baryte (BaSO$_4$) by DD-RSH-CAM with spin-orbit coupling → calculated smallest vertical gap relative to the band gap E$_g$, both from DD-RSH-CAM 0.06 eV
Li$_3$Ni$_2$RuO$_6$ (C2/m, No. 12) by r²SCAN+U → maximum magnetic moment on an individual atom 1.64 μB, μ_0M_s 0.00 T
Li$_2$MnCrO$_4$ (C2/m, No. 12) by r²SCAN+U → heat of formation -2.27 eV atom⁻¹
Ni(VO)$_2$(PO$_4$)$_2$ (P2$_1$/c, No. 14) by r²SCAN+U → heat of formation -2.37 eV atom⁻¹